[MS0] Ce₃AlC in Pm3̄m, Sn_Al defect, substitution level 1/8: average DOS within approximately ±0.4 eV of the Fermi level = 1.127 states/eV per atom, spin polarization near EF = 45.97 %, net spin magnetic moment per cell = 20.16 μ_B, largest single-site spin moment (m_max) = 0.702 μ_B
[PBEsol] CaFe₂Si₂ in Fmmm: average DOS within approximately ±0.4 eV of the Fermi level = 0.881 states/eV per atom, spin polarization near EF = -37.82 %, largest single-site spin moment (m_max) = 0.728 μ_B
[LDA] LaFeCoB2 in I-4m2: V/N = 12.8 Å^3/atom
[HSE06] lead zirconate (PbZrO₃) in P2₁/c, Oᵢ⁰ defect, supercell of 40 atoms: largest host-atom relaxation distance = 0.609 angstrom
[r²SCAN] Y₃Sc₃In₂N₈ in P2/m, C_N defect (next to 1 In, 2 Sc and 3 Y), substitution level 1/16: lattice parameter along the a axis = 5.731 angstrom, b lattice parameter = 3.345 angstrom, lattice parameter c = 11.02 angstrom, average distance from the dopant site to its 6 nearest neighbors = 2.385 angstrom, lattice volume change on a per-atom basis = 0.688 %
[HSE06] MgTiZn(001) slab in P4/nmm, 10.3 Å thick film: average DOS within approximately ±0.2 eV of the Fermi level = 0.351 states/eV per atom
[PBEsol] Y₃Zn₄Al₇ in C2/m: average DOS within approximately ±0.4 eV of the Fermi level = 0.368 states/eV per atom
[B1WC] Ga₃Al₂As₃PSb in C2: calculated bandgap energy = 1.41 eV
[PBEsol] Al₂TeSe₄ in I4/m, P_Se defect, substitution level 1/16 (remark: doubtful): net spin magnetic moment per cell = 0.117 μ_B, largest single-site spin moment (m_max) = 0.040 μ_B
[PBEsol] Fe₂PtPdNi₂(110) slab in P4/mmm, 3.7 Å thick film: calculated bandgap energy = 0.00 eV
[r²SCAN] ordered Sn₀.₅Ge₀.₅(001) slab in Pmma, H-terminated 18.5 Å slab: nucleus-to-nucleus film thickness excluding hydrogen atoms = 16.69 angstrom, closest contact distance among atoms other than hydrogen = 2.543 angstrom
[PBEsol] NbInS2 in P-6m2: average DOS within approximately ±0.2 eV of the Fermi level = 0.323 states/eV per atom, Fermi velocity averaged over the Fermi surface = 4.288 10⁵ m/s
[PBEsol] CaAg₂Si₂ in Fmmm: average DOS within approximately ±0.4 eV of the Fermi level = 0.289 states/eV per atom
[PBEsol] K3TiTa2O9 in P-3m1: average DOS within approximately ±0.4 eV of the Fermi level = 0.374 states/eV per atom
[PBEsol+DMFT] Cu2InMnSe4 in I-42m: long-time d-shell moment in the paramagnet (maximum over sites) = 4.345 μ_B, largest instantaneous d-shell magnetic moment = 4.409 μ_B
[LDA] digallium pentatelluride (Ga₂Te₅) in C2/m, nanosheet, 2-layer stack: E_vac − E_CBM = 4.40 eV
[PBEsol] SrNiCu₂ in R3m, Cᵢ⁰ defect, supercell of 32 atoms: average DOS within approximately ±0.4 eV of the Fermi level = 0.525 states/eV per atom
[r2SCAN+rVV10] ScMnRuSi₂(100) slab in I4̄m2, 5.8 Å thick film: average DOS within approximately ±0.2 eV of the Fermi level = 0.477 states/eV per atom, spin polarization near EF = 0.51 %, largest single-site spin moment (m_max) = 3.677 μ_B
[MS1] Mg₃Ir₂RhGa₃(101̄0) slab in P6̄2m, 18.8 Å thick film: average DOS within approximately ±0.2 eV of the Fermi level = 0.387 states/eV per atom
[PBEsol] TlGeSbBr₆ in P312: harmonic mean of the directional hole effective masses = 0.479 mₑ, Voigt–Reuss–Hill shear modulus = 5.00 GPa, isotropic Young's modulus in the Voigt–Reuss–Hill (VRH) scheme = 13.55 GPa, C11 = 28.16 GPa, C12 = 17.74 GPa
[HSE06] Mn₆Co₅Pt in Immm: average DOS within approximately ±0.4 eV of the Fermi level = 0.570 states/eV per atom, spin polarization near EF = -56.20 %, largest single-site spin moment (m_max) = 3.724 μ_B
[r2SCAN+D4] Cu₃Si₂ in R3̄m, Va_Cu⁰ defect (next to 6 Cu and 6 Si), supercell of 35 atoms: average DOS within approximately ±0.4 eV of the Fermi level = 0.286 states/eV per atom
[PBEsol] Cu2ZnSnSe3Te in Cm, As substituting for Te, 1 in 4: average DOS within approximately ±0.4 eV of the Fermi level = 0.259 states/eV per atom
[r²SCAN] AgSn4 in Ccce: K0 = 56 GPa